Q: What does B3LYP-D4/C-PCM give for the first transition state in the aqueous cleavage of the Si-C bond of Si(OH)F2-CH3 (a cluster model of a low-k organosilicate) by F⁻ with NH4⁺ (3 further explicit waters, etchant at 1 mol/L, its parts already together, associative path; at this point: Si-F forms)?
A: The Si-C distance (bond to the leaving group) is 1.846 Å, the magnitude of the imaginary frequency is 165 cm-1, the Si-F distance (forming bond) is 2.250 Å and the angle between the forming bond and the bond to the leaving group is 83 degrees.

Q: What does ωB97X-D3(BJ) give for the gas-phase reaction Ru(cyclo[CHCHCHCHN])(EtCp) + Si(OH)3(Si(OH)3) → Ru(cyclo[CHCHCHCHN])(Si(OH)3) + Si(OH)3(cyclo[C(CH2CH3)CHCHCHCH]) (second reactant: a molecular model of an oxygen vacancy, which is an Si-Si bond; surface modeled: silica) (remark: the new group bends back onto the metal, which a surface may not allow)?
A: The Si-C distance (new bond in the second product) is 1.89 Å, the Si-C Mayer bond order (new bond in the second product) is 0.88 and the Hirshfeld charge on the Si in the second product is 0.51 e.

Q: What does B3LYP-D4/C-PCM give for the second transition state in the aqueous cleavage of the Si-C bond of SiF3-C(SiH3)3 (a cluster model of SiC or SiCO) by F⁻ (3 further explicit waters, etchant at 1 mol/L, associative path; at this point: Si-O forms)?
A: The Si-C distance (bond to the leaving group) is 1.887 Å, the magnitude of the imaginary frequency is 58 cm-1, the Si-O distance (forming bond) is 2.960 Å and the angle between the forming bond and the bond to the leaving group is 178 degrees.

Q: What does ωB97X-D3(BJ) give for the product complex of the gas-phase silylation Pt(CH3)2(cod) + Si2Cl6 → Pt(SiCl3)(CH3)(cod) + SiCl3CH3 (singlet; cod: 1,5-cyclooctadiene)?
A: The Si-C distance (bond that the reaction forms) is 1.83 Å and the Si-C Mayer bond order (bond that the reaction forms) is 1.20.

Q: What does B3LYP-D4/C-PCM give for the second transition state in the aqueous cleavage of the Si-C bond of Si(OH)3-CH3 (a cluster model of a low-k organosilicate) by acid hydrolysis with H3O⁺ (6 further explicit waters, etchant at 1 mol/L, dissociative path; at this point: H transfer)?
A: The Si-C distance (bond to the leaving group) is 3.053 Å and the magnitude of the imaginary frequency is 533 cm-1.

Q: What does ωB97X-D3(BJ) give for the reactant complex of the gas-phase ligand exchange Ga(CH3)3 + SiCl(CH3)3 → Ga(CH3)2Cl + Si(CH3)4 (singlet)?
A: The Si-C distance (bond that the reaction forms) is 4.01 Å and the Si-C Mayer bond order (bond that the reaction forms) is 0.00.

Q: What does B3LYP-D4/C-PCM give for the intermediate in the aqueous cleavage of the Si-C bond of Si(OH)2F-CH2SiH3 (a cluster model of SiC or SiCO) by H3PO4 (3 further explicit waters, etchant at 1 mol/L, associative path; at this point: adduct)?
A: The Si-C distance (bond to the leaving group) is 1.863 Å.

Q: What does B3LYP-D4/C-PCM give for the second transition state in the aqueous cleavage of the Si-C bond of SiF3-C2H5 (a cluster model of a low-k film, as made or after a plasma) by OH⁻ (3 further explicit waters, etchant at 1 mol/L, associative path; at this point: Si-O forms, Si-C breaks and H transfer)?
A: The Si-C distance (bond to the leaving group) is 2.210 Å, the magnitude of the imaginary frequency is 1481 cm-1, the Si-O distance (forming bond) is 1.872 Å and the angle between the forming bond and the bond to the leaving group is 78 degrees.

Task: estimate the ωB97X-D3(BJ) result for the gas-phase ligand-exchange reaction SiHCl2CH2CH3 + Zn(C2H5)2 → SiCl2(CH2CH3)2 + ZnH(C2H5).
Answer: Si-C distance (new bond in the first product) 1.85 Å, Si-C Mayer bond order (new bond in the first product) 1.12, Hirshfeld charge on the Si in the first product 0.37 e, Zn-H distance (new bond in the second product) 1.54 Å, Zn-H Mayer bond order (new bond in the second product) 0.94 and Hirshfeld charge on the Zn in the second product 0.41 e

Q: What does ωB97X-D3(BJ) give for the product complex of the gas-phase ligand exchange Ru(CH2CHCH2)2(cod) + SiH2Cl2 → Ru(CH2CHCH2)(cod)Cl + SiH2ClCH2CHCH2 (singlet; cod: 1,5-cyclooctadiene)?
A: The Si-C distance (bond that the reaction forms) is 1.86 Å and the Si-C Mayer bond order (bond that the reaction forms) is 1.07.